Computed values

## Pd3TiO8 (Pm, No. 6)
DFT-r2SCAN results
bulk elastic modulus: 84 GPa

## Dy2MgGe2 (P4/mbm, No. 127)
DFT-r2SCAN results
bulk elastic modulus: 80 GPa